First-principles data

With DFT-HSE06, we obtain for a C dopant on a Si site in β-Si<sub>3</sub>N<sub>4</sub> (charge +1, spin 1/2, about Cs symmetry, nucleus: N with 3 Si at 1.73 to 1.75 Å, 2.77 Å from the atom with the most spin, mean of 2 alike) a ¹⁴N Fermi contact hyperfine constant of 6.51 MHz, a ¹⁴N dipolar HFCC A<sub>dip</sub> (A∥ = A<sub>iso</sub> + 2A_dip) of 3.91 MHz, a ¹⁴N NQCC of -1.90 MHz, an EFG asymmetry (V<sub>xx</sub> − V<sub>yy</sub>)/V<sub>zz</sub> of 0.21, an integrated spin magnetization in the atom's Voronoi volume of 0.067 electrons and a N<sub>s</sub>↑ − N<sub>s</sub>↓ in the atom's PAW sphere of 0.003 electrons.